{"formula": "Fe7Ge4", "sg": "No. 187", "xc": "CHGNet 0.3.0 (machine-learned potential)", "volume [Å³ per atom]": 12.9}